Computed values

Formula & Case & Method & Remark & Result \\
\hline
gas-phase reaction Ru(Me-amd)2(CO)2 + NH3 → Ru(NH2)(Me-amd)(CO)2 + HMe-amd & Me-amd: N,N'-dimethylacetamidinato & ωB97M(2)//PBE0-D3(BJ) & not checked against measurements; the saddle lies below the separated products; the reactants first form a complex; the barrier from the reactants' complex may be much higher & one-step activation enthalpy at 298 K relative to the separated reactants -11.0 kJ mol⁻¹ \\
gas-phase insertion MoH2Cp2 + SiH2 → MoH(SiH3)Cp2 & - & PW6B95-D3(BJ)//ωB97X-D3(BJ) & the same calculation in ωB97M-V missed its lab check on activation energies & activation enthalpy at 298 K relative to the separated reactants on the singlet surface -93.6 kJ mol⁻¹ \\
gas-phase reaction GaMe2(O2CH) → GaHMe2 + CO2 & - & PBE0-D3(BJ) & not checked against measurements & Δ‡H at 298 K (one step) 141.5 kJ mol⁻¹; entropy of activation at 298 K and 1 bar (one step) 8 J/(mol K) \\
the gas-phase protolysis SiH2I2 + HCOOH → SiHI2OCHO + H2 & - & PBE0-D3(BJ)//ωB97X-D3(BJ) & the same calculation in ωB97M-V missed its lab check on activation energies & activation enthalpy at 298 K relative to the separated reactants on the singlet surface 74.4 kJ mol⁻¹ \\
gas-phase reaction HfCpCl3 + Si(OH)(NH2)3 → Hf(OSi(NH2)3)CpCl2 + HCl & second reactant: a molecular model of a silanol on nitride; surface modeled: silicon nitride & PW6B95-D3(BJ)//ωB97X-D3(BJ) & not checked against measurements; the saddle lies below the separated products; another of the model's groups binds in the highest saddle, which may lie too low & activation enthalpy at 298 K relative to the separated reactants on the singlet surface -36.8 kJ mol⁻¹ \\
gas-phase reaction AlH2(OMe) → AlH3 + HCHO & - & CCSD(T)//PBE0-D3(BJ) & not checked against measurements; the saddle lies below the separated products & Δ‡H at 298 K (one step) 186.3 kJ mol⁻¹ \\
the gas-phase reaction Sn(vinyl)Cl3 → SnHCl3 + C2H2 & - & PBE0-D3(BJ) & not checked against measurements & Δ‡H at 298 K (one step) 352.1 kJ mol⁻¹; entropy of activation at 298 K and 1 bar (one step) -3 J/(mol K) \\
gas-phase reaction SiH2Cl2 → SiHCl + HCl & - & ωB97M-V//PBE0-D3(BJ) & not checked against measurements & Δ‡H at 298 K (one step) 295.3 kJ mol⁻¹; one-step Gibbs energy of the transition state relative to the reactants at 298 K and 1 bar 289 kJ mol⁻¹; one-step Gibbs energy of the transition state relative to the reactants at 500 K and 1 bar 285 kJ mol⁻¹; one-step Gibbs energy of the transition state relative to the reactants at 700 K and 1 bar 281 kJ mol⁻¹ \\
the gas-phase reaction SnH3(CF3) → SnH2 + CHF3 & - & r²SCAN-D4//PBE0-D3(BJ) & not checked against measurements & Δ‡H at 298 K (one step) 202.3 kJ mol⁻¹ \\
gas-phase protolysis Ru(EtCp)2 + CH3OH → Ru(CH3O)(EtCp) + EtCpH & EtCpH: 1-ethylcyclopentadiene & PW6B95-D3(BJ)//ωB97X-D3(BJ) & the same calculation in ωB97M-V missed its lab check on activation energies; the saddle lies below the separated products & activation enthalpy at 298 K relative to the separated reactants on the singlet surface 194.7 kJ mol⁻¹ \\
gas-phase reaction TaBr5 + SiH4 → TaHBr4 + SiH3Br & - & r²SCAN-D4//PBE0-D3(BJ) & not checked against measurements & one-step activation enthalpy at 298 K relative to the separated reactants 70.0 kJ mol⁻¹ \\
the gas-phase reaction B(OMe)3 → BH(OMe)2 + HCHO & - & CCSD(T)//PBE0-D3(BJ) & not checked against measurements & Δ‡H at 298 K (one step) 316.3 kJ mol⁻¹ \\